## PtAu2F6 in P21/c
r2SCAN+rVV10 shifted to the HSE06 gap results
long-wavelength index of refraction: 2.23
electronic dielectric constant: 4.97
real part of the complex refractive index at 589 nm: 2.87
birefringence Δn at long wavelengths: 0.514
Δn at 589 nm: 1.240
optical absorption edge at 1 μm⁻¹ (direct transitions only): 2.13 eV

## YNi4Al8 in I4/mmm
r2SCAN results
ΔE<sub>f</sub>: -0.62 eV per atom